Compound, Space group, System, Functional, net spin moment [Bohr magnetons per atom]
VPd3, "R-3m, rhombohedral", -, HSE06, 0.47
TaNbCo4Al6, "I4/mmm, tetragonal", on the lattice of TaNbRh4Al6, PBEsol+SOC, 0.07